DFT results

## NiAlSi (P4/nmm)
r2SCAN meta-GGA results
contrast of the reflectance between polarisations at 800 nm: 1 points

## RbCoMnO4 (P21/m), temperature: 300
Boltzmann equation in PET-OMat, on a structure that the potential relaxed and DFT didn't results
mean lattice thermal conductivity at 300 K by the Boltzmann equation in a learned potential: 16.66 W/(m K)
lattice thermal conductivity in its best direction at 300 K by the Boltzmann equation in a learned potential: 25.37 W/(m K)
lattice thermal conductivity in its worst direction at 300 K by the Boltzmann equation in a learned potential: 1.43 W/(m K)
ratio of the best direction's lattice thermal conductivity to the worst's at 300 K by the Boltzmann equation in a learned potential: 17.76
mean lattice thermal conductivity with one isotope of each element at 300 K by the Boltzmann equation in a learned potential: 16.69 W/(m K)
mean width of the phonons, as a share of their frequency, at 300 K by the Boltzmann equation in a learned potential: 2.50 %

## Ac$_3$ThBi$_4$ (Pm$\bar{3}$m)
anisotropic Eliashberg theory in PBEsol, with spin-orbit coupling results
superconducting temperature by anisotropic Eliashberg theory, with spin-orbit coupling: 0.0 K

## Mg$_2$CdV$_2$O$_8$ (P2$_1$/c)
r2SCAN meta-GGA results
formation energy: -2.54 eV per atom

## Zr3B4N (R-3m)
r2SCAN meta-GGA results
formation energy: -1.25 eV per atom

## Pd$_3$SnO$_8$ (P2$_1$/m)
r2SCAN meta-GGA results
formation energy: -0.77 eV per atom

## V$_2$MoSi (P4$_2$/mmc), spin-orbit: if heavy
linear response in r2SCAN results
electron-phonon coupling λ: 0.41

## TaRuP (F-43m)
r2SCAN meta-GGA results
hole mass in the heaviest direction: 0.65 mₑ
holes' distance to the next band at their edge: 0.00 eV
holes' least distance to the next band, among the states near their edge: 0.00 eV
distance from the holes' edge to the other spin's: 0.00 eV

## CdIr$_2$Te$_4$ (Fd$\bar{3}$m), temperature: 300, grain: 50
HSE06 hybrid DFT results
lattice thermal conductivity in its best direction at 300 K by the Boltzmann equation in HSE06: 12.68 W/(m K)
mean lattice thermal conductivity with one isotope of each element at 300 K by the Boltzmann equation in HSE06: 12.87 W/(m K)
share of the heat-carrying phonons' scattering that is by four-phonon collisions at 300 K by the Boltzmann equation in HSE06: 4.4 %
free path beyond which half of the heat is carried at 300 K by the Boltzmann equation in HSE06: 228.2 nm
lattice thermal conductivity along a at 300 K by the Boltzmann equation in HSE06: 12.68 W/(m K)
lattice thermal conductivity along b at 300 K by the Boltzmann equation in HSE06: 12.68 W/(m K)

## gamma-lanthanum metaborate
DD-r2SCANH with spin-orbit coupling results
excess of the least direct gap over the band gap by DD-r2SCANH: 0.00 eV

## tetragonal lithium metaborate
r2SCAN meta-GGA results
bulk modulus: 172 GPa

## PdCu$_3$Al$_8$ (Pm$\bar{3}$m)
r2SCAN meta-GGA results
volume: 16.1 Å³ per atom